DFT results

crystal, symmetry, theory, result
Ca2Au4Ga3Al, P-4m2, DFT-r2SCAN, unscreened Drude plasma frequency ħω_p 5.38 eV; minimum unscreened plasma energy over polarizations 3.32 eV; position of the lowest plasmon resonance 11.19 eV; −ε1/ε2 at 633 nm 0.45; total solar absorptance of an opaque surface 29 %; luminous transmittance of a 10 nm thick film 25 %
C16H12CoN6S2, C2/c, r²SCAN+rVV10 shifted to the HSE06 gap, "E_onset (direct absorption, α = 1/μm) 3.74 eV; computed onset energy in excess of the band gap Eg 0.41 eV; E_onset (direct absorption, α = 10/μm) 4.24 eV; α_dir(589 nm) 0.00 per μm; ideal solar conversion efficiency of a 0.5 micron thick PV cell without phonon-assisted absorption 0.3 %"
W2MoSe4S2, P3m1, r²SCAN shifted to the HSE06 gap + SOC, "computed onset energy in excess of the band gap Eg 0.78 eV; E_onset (direct absorption, α = 10/μm) 2.17 eV; α_dir(589 nm) 8.1 per μm; ideal solar conversion efficiency of a 0.5 micron thick PV cell without phonon-assisted absorption 13.1 %"
C12H8CoN4O2, P21/c, r²SCAN+rVV10, EFG tensor eigenvalue Vzz for Co 11.3 ×10²¹ V/m²; asymmetry parameter of the electric field gradient at Co 0.79; magnitude of e²qQ/h at the Co site 115 MHz; position of the highest-frequency peak in the cobalt NQR spectrum 22.9 MHz; EFG tensor eigenvalue Vzz for O 11.1 ×10²¹ V/m²; asymmetry parameter of the electric field gradient at O 0.97
Sr2FeScAsO3, P4/nmm, DFT-r2SCAN, bulk modulus K 91 GPa
YNbSi, I4/mmm, DFT-r2SCAN, CIE L* 76; CIELAB a* -2; colour coordinate b* 1; CIELAB chroma C* 3
Mg3(TeO3)2Br2, C2/m, r²SCAN + SOC, valence-band spin-splitting energy 0.00 meV; spin-splitting parameter α of the valence band 0.00 eV Å; CB spin splitting 0.00 meV; coefficient α of the linear-in-k spin splitting in the conduction band 0.00 eV Å
La2AgGa4Al3, P-4m2, DFT-r2SCAN, mean Bader charge on lanthanum atoms 1.43 e; mean Bader charge on silver atoms -0.63 e; mean Bader charge on gallium atoms -1.33 e; mean Bader charge on aluminum atoms 1.02 e
Y3Cu6Ga5, Immm, DFT-r2SCAN, imaginary part of the interband dielectric function at 0.5 eV 65; imaginary part of the interband dielectric function at 0.75 eV 49; imaginary part of the interband dielectric function at 1 eV 37; imaginary part of the interband dielectric function at 1.25 eV 31; imaginary part of the interband dielectric function at 1.5 eV 23; imaginary part of the interband dielectric function at 2 eV 15
Tl3In3SnI8, R-3m, r²SCAN+rVV10, formation energy -0.56 eV atom⁻¹
SrLaMg4, F-43m, DFT-r2SCAN, volume-normalised absorption cross-section of a small spherical particle in water over 400–700 nm 29 μm²/μm³; volume-normalised absorption cross-section of a small spherical particle in water over 700–1350 nm 3.9 μm²/μm³
SrZnAl3, I4mm, DFT-r2SCAN, average Bader volume per Sr atom 19.1 Å³; average Bader volume per Zn atom 26.0 Å³; average Bader volume per Al atom 20.0 Å³